First-principles data

Formula; Space group; System; Functional; Remark; Cleavage energy [J/m²]
3R-tungsten disulphide; R3m; ultrathin sheet, 3 layers; rev-vdW-DF2; -; 0.40
BiSbTe3; R3m; ultrathin sheet, 2 layers; PBE+D3(BJ); -; 0.47
HfZrTiSe6; P312; sheet, 1 layer; PBE+D3(BJ); -; 0.48
BiSbSe2Te; R3m; ultrathin sheet, 2 layers; PBE+D3(BJ); -; 0.43
MoSn2S6 (molybdenum tin sulfide); C2/m; ultrathin sheet, 2 layers; rev-vdW-DF2; -; 0.21
TiS2; P-3m1; sheet, 2 layers; DFT (LDA); -; 0.38
MoReS4; Cc; sheet, 1 layer; rev-vdW-DF2; -; 0.40
orthorhombic germanium monosulfide; Pnma; ultrathin sheet, 1 layer; rev-vdW-DF2; doubtful; 0.49
CuSnO2 (copper tin oxide); P4mm; ultrathin sheet, 2 layers; revPBE+D3(BJ); -; 0.67
ZnSnBr6 (zinc tin bromide); R3; ultrathin sheet, 2 layers; PBE+D3(BJ); -; 0.21
HfVSe4 (hafnium vanadium selenide); P2/m; ultrathin sheet, 2 layers; PBE+D3(BJ); -; 0.55
Na2H6SnO6; R-3; ultrathin sheet, 1 layer; vdW-DF-C09; -; 0.67
CuHFCl; R3m; ultrathin sheet, 4 layers; SevenNet-l3i5+D3(BJ) (machine-learned potential); -; 0.59
BiSbSe3; R3m; ultrathin sheet, 1 layer; SevenNet-0+D3(BJ) (machine-learned potential); -; 0.40
stannous oxide; Pmn2_1; ultrathin sheet, 1 layer; PBE+D3(BJ); -; 0.39
CuInP2Se6; P-31c; sheet, 1 layer; PBE+D3(BJ); -; 0.36
As4P3Br3; Cm; sheet, 1 layer; PET-MAD-S 1.6+D3(BJ) (machine-learned potential); -; 0.26
HgI2-type zinc dichloride; -; ultrathin sheet, 1 layer; PBE+D3(BJ); -; 0.19
Bi2Sb2SeTe5; Cm; ultrathin sheet, 1 layer; SevenNet-l3i5+D3(BJ) (machine-learned potential); -; 0.43
HfZrSe6 (hafnium zirconium selenide); Pm; ultrathin sheet, 1 layer; PBE+D3(BJ); -; 0.44
SnZnSe2 (tin zinc selenide); R3m; ultrathin sheet, 3 layers; DFT (LDA); -; 0.32
SnPtS4 (tin platinum sulfide); P2/m; ultrathin sheet, 4 layers; PBE+D3(BJ); -; 0.45
boron nitride; P-6m2; ultrathin sheet, 3 layers; DFT (LDA); -; 0.16
gold monoiodide; P4_2/ncm; ultrathin sheet, 1 layer; PBE+D3(BJ); -; 0.32
HfNbS4 (hafnium niobium sulfide); P2/m; ultrathin sheet, 1 layer; PBE+D3(BJ); -; 0.50
NbSe2; P63/mmc; sheet, 4 layers; PBE+D3(BJ); -; 0.60
GaS; P-6m2; sheet, 2 layers; PBE+D3(BJ); -; 0.30
Bi2Te3; R-3m; sheet, 1 layer; MACE-MPA-0+D3(BJ) (machine-learned potential); -; 0.49
HfTi3N4Cl4; Cmm2; ultrathin sheet, 2 layers; PET-OMAD-S+D3(BJ) (machine-learned potential); -; 0.40
orthorhombic tungsten telluride; -; ultrathin sheet, 1 layer; PBE+D3(BJ); -; 0.58
α-silver difluoride; Pbca; ultrathin sheet, 2 layers; rev-vdW-DF2; -; 0.54
Hf2ZrS6; C2/m; sheet, 2 layers; PET-OMAD-S+D3(BJ) (machine-learned potential); -; 0.70